Simulation summary

| Compound | Symmetry | Theory | Single-crystal elastic constant C44 [GPa] | νH | Polycrystalline longitudinal elastic wave velocity vl [km s⁻¹] | Transverse sound velocity vt of the polycrystalline aggregate [km s⁻¹] | Debye characteristic temperature from elastic data [K] |
|---|---|---|---|---|---|---|---|
| trigonal TiCo6Pb3Si3 | P3m1 | PET-OMat-S (machine-learned potential) | 35.42 | 0.377 | 4.478 | 1.988 | 272.4 |